Calculated properties

Q: What does r²SCAN, harmonic give for Nb3B2 (space group P4/mbm) (element: Nb)?
A: The RMS displacement of Nb along one axis at 298 K (r2SCAN) is 0.046 Å.